Simulation summary

* tetragonal zirconium oxide, Mo interstitial (Mo(i)): DD-RSH-CAM (remark: this charge state isn't settled) distance from the Mo atom to its nearest neighbour, O (charge +6) 1.80 Å, distance from the Mo atom to its nearest neighbour, O (charge +5) 1.87 Å, distance from the Mo atom to its nearest neighbour, O (charge +4) 2.09 Å, distance from the Mo atom to its nearest neighbour, O (charge +3) 2.07 Å, distance from the Mo atom to its nearest neighbour, O (charge +2) 2.10 Å
* NCCC⁻ + H dissociation channel of isolated HC3N⁻, parent molecule: cyanoacetylene: ωB97M-V//ωB97X-D3(BJ) (remark: not checked against measurements) dissociation energy at 0 K 1.56 eV
* one Ru atom on free-standing monolayer h-BN with a four-atom hole (one N and its three neighbours): rev-vdW-DF2 on r2SCAN+rVV10 geometries (remark: the same calculation in r2SCAN+rVV10 missed its lab check) binding energy (at its deepest site, against the free atom, positive if bound) 7.83 eV, energy relative to an adatom on the pristine sheet (at its deepest site) -6.68 eV
* interstitial H in amorphous In-Ga-Zn oxide (In:Ga:Zn = 5:1:6), mean over samples: r2SCAN (remark: a learned potential made the glass; the activation energy is too high, to judge by measurements) long-range migration barrier from the deepest site (charge +1) 1.14 eV
* Mg-Ti co-doped wurtzite AlN with 8.33% Mg and 8.33% Ti on the cation sites, (0001) film, in-plane biaxial strain -2%, a single quasi-random Al40Mg4Ti4N48 configuration: r2SCAN+rVV10 mean Born effective charge of N (perpendicular to c) -2.58 e, mean Born effective charge of N (along c) -2.75 e
* amorphous-phase InGaZnO4, Ga atom (bonded to 5 O; 2.10 Å from the defect) at an O vacancy (charge +2; the missing O was bonded to 3 In and 1 Ga; nearest metals Ga at 2.1 Å, In at 2.3 Å, In at 2.4 Å, In at 2.5 Å and Zn at 3.1 Å): LAK on r2SCAN geometries (remark: such values missed their lab check; a learned potential made the glass; includes a lasting rearrangement of the glass) quadrupole coupling C_Q of ⁷¹Ga 23.2 MHz
* the gas-phase dissociative electron attachment e⁻ + Hf(NMe2)2(OH)2 → Hf(NMe2)(OH)2⁻ + NMe2: B2GP-PLYP-D3(BJ)//ωB97X-D3(BJ) (remark: not checked against measurements) thermochemical threshold energy at 0 K 3.66 eV
* the reaction Ni(PF3)2* → Ni(PF3)* + PF3* on Al/Ni-terminated NiAl(110): RPBE//rev-vdW-DF2 activation barrier from the adsorbed reactant 0.56 eV
* formation of the NH2⁻ fragment ion from gas-phase NiBr(NH2)⁻ by neutral loss of NiBr: ωB97M-V//ωB97X-D3(BJ) (remark: not checked against measurements) dissociation energy at 0 K 4.37 eV
* electron-impact ion-pair formation from gas-phase RuO(OH) giving Ru(OH)⁺ and O⁻: ωB97M-V//ωB97X-D3(BJ) (remark: not checked against measurements; unsure, as CCSD(T) disagrees; a ground state's spin is unsure) thermochemical threshold energy at 0 K 11.29 eV
* surface pair a-Si3N4 (NH2 at 4.3 nm⁻², NH at 4.3 nm⁻²) versus a-SiO2 (OH at 4.1 nm⁻²), initial uptake of (cyclopentadienyl)trimethoxohafnium with no inhibitor, 10 Pa precursor partial pressure: transition-state theory on rev-vdW-DF2//r2SCAN+rVV10 (no better than guessing on published processes) (remark: this method missed its lab check on sticking probabilities; first steps on ideal surfaces, not a film's selectivity; one patch of a glass that a learned potential made; the slab has a lower form; this approach missed its lab check on selectivity) log10 of the uptake rate on Si3N4 over that on SiO2 (150 °C) -5.4, log10 of the uptake rate on Si3N4 over that on SiO2 (250 °C) -5.7, log10 of the uptake rate on Si3N4 over that on SiO2 (350 °C) -4.9
* α-cristobalite SiO2(101) with a single-silanol density of 4.9 nm⁻², band of the Ru-C stretch of CH bonded to two C and Ru (mixed with the skeletal bend at Ru bonded to five C and two O; skeletal bend at CH bonded to two C and Ru; one mode per cell) at the reacting site after the step O-H* + Ru(EtCp)(dmpd) → O-Ru(EtCp)* + Hdmpd (dmpd = 2,4-dimethylpentadienyl), lateral cell size 1.6 nm²: r2SCAN+rVV10 (remark: such values missed their lab check in r2SCAN+rVV10; the product may have lower forms; less sure, as it couples to atoms that were held) harmonic wavenumber 378 cm-1, harmonic wavenumber with D in place of H 342 cm-1
* a-In–Ga–Zn–O with cation ratio In:Ga:Zn = 1:3:6, O atom (bonded to 2 Ga and 2 Zn; 3.21 Å from the defect) at an O vacancy (charge +2; the missing O was bonded to 1 In and 2 Zn; nearest metals In at 2.3 Å, Zn at 2.6 Å, Zn at 2.9 Å, Zn at 2.9 Å and Zn at 3.1 Å): r2SCAN (remark: not checked against measurements; a learned potential made the glass; without the cell's charged background, about 0.2 eV higher per unit of positive charge; with the core hole its sign may differ) initial-state O 1s binding-energy shift (relative to its element's mean in the defect-free film) 0.74 eV, initial-state O 1s binding-energy shift (relative to the same atom without the defect) 0.21 eV
* TiCl4 adsorbed on bare amorphous HfO2, coverage 0.84 per nm², intact: rev-vdW-DF2//r2SCAN+rVV10 (remark: not checked against measurements; partly dissociated, with a bond stretched by over 18%; one small patch, and a learned potential made the glass) adsorption energy (negative if bound) -2.67 eV
* Si dangling bond with three Si back-bonds in the near-interface region of Si(001) covered by Al2O3, 0.5 Å into the Si from interface 2, the lower (001) face of Si against Al2O3, total charge 0, reaction: Si-H → bare Si + H in a nearby bond: HISS (remark: one path at one site in one model; the same calculation in HSE06 missed its lab check) forward barrier 2.70 eV, reverse barrier 0.86 eV, reaction energy (final less initial state) 1.84 eV
* CH3C on Ru(0001): rev-vdW-DF2 net Bader charge on the adsorbate -0.41 e, work function change on adsorption (one adsorbate per 1.02 nm²) -0.35 eV, highest harmonic wavenumber of the adsorbate 2980 cm-1